## orthorhombic tantalum oxytrifluoride (Cmcm, #63)
r²SCAN+rVV10 results
hole DOS effective mass: 3.1 m_e
N_v at room temperature: 1.4e+20 per cm³
energy separation ΔE to the next valence band: 0.39 eV